DFT results

formula, symmetry, functional, result
K2SbSe4Y, "P2/m, No. 10", r2SCAN+rVV10, effective mass of electrons along the crystallographic b axis 0.19 mₑ; electron effective mass m_e* at 8° from a 0.45 mₑ; m_e* at 8° from the ab-plane normal 1.3 mₑ
O6Pr2RhSc, "P21/c, No. 14", r²SCAN, m_e* at 3° from the ab-plane normal 0.75 mₑ; electron effective mass m_e* at 3° from a 1.5 mₑ; effective mass of electrons along the crystallographic b axis 1.6 mₑ
AuSe2Y, "Pc, No. 7", r²SCAN, conduction-band effective mass along c 0.11 mₑ; effective mass of electrons along the crystallographic b axis 0.55 mₑ; effective mass of electrons normal to the (100) plane 3.4 mₑ
Cl10Gd6Ni, "P-1, No. 2", r2SCAN+rVV10, electron effective mass m_e* at 22° from a 1.0 mₑ; m_e* at 15° from [101] 1.3 mₑ; electron effective mass at 12° from the normal to the ac plane 2.7 mₑ
Ba2HoUO6, I4/m, r2SCAN+U, ab-plane effective electron mass 3.8 mₑ; conduction-band effective mass along c 2.9 mₑ
K2SrV3F12, C2/m, r2SCAN+U, m_e* at 14° from the ab-plane normal 6.7 mₑ; effective mass of electrons along the crystallographic b axis 17 mₑ
CrKP2Se7, "C2, No. 5", r2SCAN+rVV10, electron effective mass at 4° from the normal to the bc plane 1.3 mₑ; effective mass of electrons along the crystallographic b axis 1.6 mₑ; effective mass m_n* for electrons 4° away from the c axis 4.1 mₑ
LiCaCrF6, P312, r2SCAN+U, ab-plane effective electron mass 14 mₑ; conduction-band effective mass along c 8.7 mₑ
ordered CsBa0.5Sr0.5F3, "P21/c, No. 14", r²SCAN, electron effective mass m_e* at 6° from a 0.50 mₑ; effective mass of electrons in the plane perpendicular to that direction 0.48 mₑ
C12H8BrCuN2, "P-1, No. 2", r2SCAN+rVV10, m_e* at 8° from [11−1] 5.2 mₑ; m_e* at 16° from [011] 7.6 mₑ; m_e* at 21° from [1−11] 23 mₑ
Al2O6SrTe, "C2/c, No. 15", r²SCAN, effective mass m_n* for electrons 4° away from the c axis 1.8 mₑ; effective mass of electrons along the crystallographic b axis 2.8 mₑ; electron effective mass at 4° from the normal to the bc plane 4.7 mₑ
Cl6InK2Pu, "P21/c, No. 14", r2SCAN+rVV10, effective mass of electrons along the crystallographic b axis 16 mₑ; electron mass parallel to the a-axis 20 mₑ
Li3Ni3O3F5, Cm, r2SCAN+U, effective mass of electrons along the crystallographic b axis 0.74 mₑ; effective mass m_n* for electrons 3° away from the c axis 2.2 mₑ; electron effective mass at 3° from the normal to the bc plane 37 mₑ
RbKRuBr6, C2, r2SCAN+rVV10, effective mass of electrons along the crystallographic b axis 16 mₑ; effective mass m_n* for electrons 7° away from the c axis 26 mₑ; electron effective mass at 7° from the normal to the bc plane 37 mₑ
DyLaRb2S4, "P2/m, No. 10", r2SCAN+rVV10, effective mass of electrons along the crystallographic b axis 0.58 mₑ; electron mass parallel to the a-axis 0.60 mₑ; electron effective mass perpendicular to the ab plane 0.75 mₑ
FrLiMnSe2, "I-4m2, No. 119", r2SCAN+rVV10, ab-plane effective electron mass 0.93 mₑ; conduction-band effective mass along c 2.3 mₑ